Calculated properties

Task: estimate the r2SCAN meta-GGA result for an N atom (bonded to 6 Ti at 2.11 to 2.13 Å; 4.2 Å into the electrode from the electrode's outer plane) in a stack of TiN(001)/amorphous HfO$_{2}$/TiN(001) (remark: one small model of the interface; the stack has a lower, rebuilt form).
Answer: q$_{Bader}$(N) in the ground state -1.82 e

Task: estimate the TASK on r²SCAN geometries result for SiGe (F-43m) at a substitutional Bi doping level of 2.2×10²⁰ cm⁻³ (Si-site dopant fraction x = 0.926%) (ordered alloy, neutral dopants in a periodic supercell, undoped r2SCAN lattice parameters, without SOC) (remark: not checked against measurements).
Answer: L-valley offset from the conduction band edge in the undoped material 0.541 eV and change with doping in the height of the L valley above the conduction band edge 0.005 eV